DFT results

| Formula | Space group | Theory | Average distance from Ga to its 10 nearest neighbors [angstrom] |
|---|---|---|---|
| La3Rh2InGa2 | Amm2, #38 | GGA-PBEsol | 3.116 |
| ordered Zr3Al0.5Ga0.5Se | Amm2, #38 | r²SCAN | 3.018 |